When CuCrSe2 (space group R3m) (at 5 GPa) is calculated with r2SCAN (remark: without LO-TO splitting), the highest-frequency Γ mode without LO–TO splitting is 308 cm⁻¹. When LiAuH2 (space group No. 166) (under uniaxial strain of -3% in the [11-20] direction) is calculated with HSE06, the calculated min. direct gap is 1.093 eV, the strain energy is 1.523 meV/atom and the σ (uniaxial, tension positive) is -1.569 GPa.